[rev-vdW-DF2//r2SCAN+rVV10] SiMeCl3 adsorbed on α-cristobalite SiO2(101) with 4.9 single silanols per nm², adsorbed without dissociation, 0.61/nm² (remark: the same calculation in r2SCAN+rVV10 missed its lab check): E_ads (negative for stable adsorption) = -0.42 eV